First-principles data

- CuCdCr4O8 (space group I-4m2): r²SCAN+U energy above hull 16 meV/atom, density 5.61 g/cm³